Mg9Al2P8 (space group Cc), (010) surface / r2SCAN / γ_surf: 1.19 J m⁻²